DFT results

* Al6N5As in R3, #146: HSE06 calculated widest gap near the Fermi level 3.221 eV, calculated gap between filled and empty levels 3.221 eV